[PET-OMat-S (machine-learned potential)] Fe3 Ni1 (Pm-3n, cubic): average volume per atom = 11.7 A^3/atom
[PBEsol] LiMoPO (Pmma): average volume per atom = 14.1 A^3/atom